At the r²SCAN with HSE06 band edges level, the lithium interstitial (Li_i) in tetragonal yttrium phosphate (in the growth that favours it most) (remark: further charges may be stable) shows a defect formation energy at mid-gap of 0.67 eV.

At the r²SCAN with HSE06 band edges level, Mg on Cu's site in LaCuOSe in P4/nmm (in the growth that favours it most) (remark: further charges may be stable) shows a defect formation energy at mid-gap of 1.82 eV.

According to r²SCAN with HSE06 band edges, Be on B's site in Pb6B10O21 in P-1 (site 2i at 0.44 0.57 0.8, in the growth that favours it most) (remark: further charges may be stable) has a defect formation energy at mid-gap of 0.04 eV.

At the r²SCAN+rVV10 with HSE06 band edges level, a carbon dopant on a bismuth site (CBi) in Ca2BiF in P21/c (in the growth that favours it most) (remark: further charges may be stable) shows a defect formation energy at mid-gap of 3.06 eV.